First-principles data

compound  symmetry  method  result
NaBa₃PdO₆  R3̄c  r2SCAN  shear modulus 43 GPa; Young's modulus 112 GPa
Pr₃HfSb₅  P6₃/mcm  r2SCAN  ratio of the second-greatest to the greatest of the three principal plasma energies 0.39; share of sunlight that a flat surface absorbs 49 %; transmittance of daylight through a film 200 nm thick 0.00 %; plasmonic quality −ε1/ε2 at 555 nm 0.00; reflectance at 555 nm 52 %; contrast of the reflectance between polarisations at 555 nm 4 points